DFT results

As dangling bond (backed by two Ga and one As) with added F near the interface of Al2O3 on As-terminated GaAs(001), 1.2 Å into the GaAs from interface 2, the lower As-terminated (001) face of GaAs against Al2O3 / TASK (remark: one site in one model; a metastable level in HSE06; a lower structure may be missing; the passivant doesn't stay bonded at the defect; the defect moves or rebonds away from this site; the same calculation in HSE06 missed its lab check) / defect transition level (0/-1) above E_V of GaAs 0.65 eV